Calculated properties

| formula | symmetry | case | functional | remark | result | observed |
|---|---|---|---|---|---|---|
| CaFeRuGe2 | I-4m2 | - | r2SCAN meta-GGA | - | 450 nm reflectance 44 %; 550 nm reflectance 46 %; 633 nm reflectance 48 %; 650 nm reflectance 48 % | - |
| tetragonal AgRu2Y3 | P4/mmm | - | r2SCAN meta-GGA | - | ħω_p (intraband, unscreened) 4.28 eV; lowest unscreened intraband plasma energy over electric-field directions 3.56 eV; first (lowest) plasmon energy 11.54 eV; plasmonic FOM (−Re ε/Im ε) at 633 nm 0.15; solar absorptance αs (opaque) 41 %; T_vis of a 10 nm film 33 % | - |
| orthorhombic ZnAu3Ag4 | Immm | - | r2SCAN meta-GGA | - | volume-normalised absorption cross-section of a small spherical particle in water over 400–700 nm 38 μm²/μm³; volume-normalised absorption cross-section of a small spherical particle in water over 700–1350 nm 0.74 μm²/μm³ | - |
| tetragonal Ga3ZnSr | I-4m2 | - | r2SCAN meta-GGA | - | ε″ (interband, 3 eV) 18; ε″ (interband, 5 eV) 5.3 | - |
| tetragonal Al2Ag6Y | P4/mmm | - | r2SCAN meta-GGA | - | average net Bader charge per Y atom 1.66 e; average net Bader charge per Ag atom -0.45 e | - |
| Y3PdZn | Fmmm | - | r2SCAN meta-GGA | - | total magnetic moment per atom 0.03 Bohr magnetons per atom | - |
| orthorhombic TaY3N4 | Cmmm | - | r2SCAN meta-GGA | - | single-crystal elastic constant C44 144 GPa; single-crystal elastic constant C55 169 GPa; single-crystal elastic constant C66 145 GPa | - |
| ZrRu2Zn | P4/mmm | 99Ru Mössbauer spectrum | r2SCAN meta-GGA | - | isomer shift at Ru nuclei with respect to a metallic Ru absorber -0.31 mm/s; e²qQ for Ru -0.55 mm/s; electric field gradient (EFG) Vzz at ruthenium nuclei -7.08 ×10²¹ V/m²; electric field gradient asymmetry η at the ruthenium nucleus 0.30 | - |
| Rb2KNaPb4 | Cmcm | - | r2SCAN meta-GGA | - | formation enthalpy -0.34 eV/atom | - |
| rhombohedral Ga12Rh6La | R-3m | - | r2SCAN meta-GGA | - | formation enthalpy -0.61 eV/atom | - |
| monoclinic LaGeO3Cl | C2/m | - | r2SCAN meta-GGA | - | electron occupation of the 5d subshell per lanthanum atom 1.1; centroid of the occupied La 5d PDOS (E_VBM = 0) -2.11 eV; electron occupation of the 4f subshell per lanthanum atom 0.2; centroid of the occupied La 4f PDOS (E_VBM = 0) -1.20 eV; electron occupation of the 4s subshell per germanium atom 0.6; centroid of the occupied Ge 4s PDOS (E_VBM = 0) -6.77 eV | - |
| Ca2SnGe | Amm2 | - | r2SCAN meta-GGA | - | resistivity–mean free path product along the worst axis 46.8 ×10⁻¹⁶ Ω m² | - |
| KCoCrF6 | P-1 | - | HSE06 hybrid DFT | - | theoretical band gap Eg 4.15 eV | - |
| rhombohedral UAc2KS6 | R3 | - | r2SCAN+rVV10 | - | electron effective mass mn* (density of states) 8.7 m₀; 300 K effective density of conduction-band states NC 6.5e+20 cm⁻³; splitting between the lowest CB and the next like-spin CB 0.01 eV; energy offset to the CBM of the other spin channel 0.46 eV; hole density-of-states effective mass 24 m₀; VB effective density of states at room temperature 3e+21 cm⁻³ | - |
| trigonal AlMg2Sc6 | P-3m1 | - | r2SCAN meta-GGA | - | formation enthalpy -0.04 eV/atom | - |
| cubic Au4AgSr | F-43m | - | r2SCAN meta-GGA | - | average Bader volume per Sr atom 17.1 Å³; average Bader volume per Ag atom 21.5 Å³; average Bader volume per Au atom 21.2 Å³ | - |
| tetragonal Mn2BiSrO6 | I4mm | - | r2SCAN+U | - | magnitude of the Bi quadrupole coupling constant 285 MHz; max. NQR freq. (Bi) 47.6 MHz; electric field gradient (EFG) Vzz at manganese nuclei 0.74 ×10²¹ V/m²; electric field gradient asymmetry η at the manganese nucleus 0.56; magnitude of the Mn quadrupole coupling constant 5.94 MHz; max. NQR freq. (Mn) 1.69 MHz | - |
| ZrCuZn2 | Cmcm | - | r2SCAN meta-GGA | - | ħω_p (intraband, unscreened) 4.07 eV; lowest unscreened intraband plasma energy over electric-field directions 3.51 eV; first (lowest) plasmon energy 14.80 eV; solar absorptance αs (opaque) 41 %; T_vis of a 10 nm film 20 %; width of the hyperbolic frequency range 0.00 eV | - |
| triclinic V6O7F5 | P1 | - | r2SCAN+U | - | pressure derivative of the band gap -13.4 meV/GPa; theoretical hydrostatic deformation potential of the gap (dE_g/dlnV) 2.35 eV; theoretical direct-gap volume deformation potential aV 2.72 eV; volume scaling exponent of the magnetic moment 0.17; K 176 GPa | - |
| trigonal KHgS2O8 | P-3 | - | r2SCAN meta-GGA | - | shortest S–O bond length 1.46 Å; shortest Hg–O bond length 2.30 Å; shortest K–O bond length 2.93 Å | - |
| tetragonal Mg2GeS4 | I-42m | - | r2SCAN + SOC | - | VB spin splitting 9 meV; spin-splitting energy ΔE (CB) 0.00 meV | - |
| monoclinic VNbCa2O6 | P21/c | - | r2SCAN+U | - | pressure derivative of the band gap -14.0 meV/GPa; theoretical hydrostatic deformation potential of the gap (dE_g/dlnV) 2.48 eV; theoretical direct-gap volume deformation potential aV 1.72 eV; volume scaling exponent of the magnetic moment 0.26; K 177 GPa | - |
| hexagonal ScCsCl3 | P63/mmc | - | r2SCAN+rVV10 | - | average net Bader charge per Cs atom 0.88 e; average net Bader charge per Sc atom 1.54 e; average net Bader charge per Cl atom -0.81 e | - |
| Y2Ni4AuAs3 | P-4m2 | - | r2SCAN meta-GGA | - | theoretical SOC-corrected band gap 0.00 eV | - |
| VCl2F2 | P2/c | - | r2SCAN+U+rVV10 | - | shortest V–F bond length 1.89 Å; shortest V–Cl bond length 2.15 Å | - |
| CaIr2In9 | P6/mmm | - | r2SCAN meta-GGA | - | average net Bader charge per Ca atom 1.43 e; average net Bader charge per Ir atom -1.32 e; average net Bader charge per In atom 0.14 e | - |
| tetragonal ZnEuCl4 | I41/a | - | r2SCAN+rVV10 | - | saturation magnetization 0.56 T | - |
| tetragonal Al3Fe4Mo | P4/mmm | - | r2SCAN meta-GGA | - | formation enthalpy -0.14 eV/atom | - |
| orthorhombic ScCuBi2Se5 | Cmc21 | - | r2SCAN+rVV10 shifted to the HSE06 gap | - | n (E ∥ a, λ = 589 nm) 4.21; refractive index along the b axis at 589 nm 4.31; refractive index nc at 589 nm 4.38 | - |
| monoclinic PbNaKS2 | C2/m | - | r2SCAN+rVV10 | - | shortest Na–S bond length 2.60 Å; shortest Pb–S bond length 2.72 Å; shortest K–S bond length 3.04 Å | - |
| Tl3Pu3TiS8 | R-3m | - | r2SCAN+rVV10 | - | shortest Ti–S bond length 2.49 Å; shortest Pu–S bond length 2.75 Å; shortest Tl–S bond length 3.16 Å | - |
| D-type Er2S3 | - | - | HSE06 hybrid DFT | 4f levels left out | theoretical band gap Eg 2.30 eV | band gap 2.58 eV (monoclinic, single crystal) |